Task: estimate the r2SCAN+rVV10 result for NiO2 (space group P63/mmc) (remark: doubtful: it includes the strain energy of another functional's geometry).
Answer: energy relative to the I4/m phase -26.97 meV per atom

Task: estimate the SevenNet-0 (machine-learned potential) result for cubic PbTiO3 (space group Pm-3m) (started as Pmmm).
Answer: energy relative to the I4/m phase 45.08 meV per atom

Task: estimate the PBE result for NbCl5 (space group P21/c) (remark: doubtful: it includes the strain energy of another functional's geometry).
Answer: energy relative to the I4/m phase -80.22 meV per atom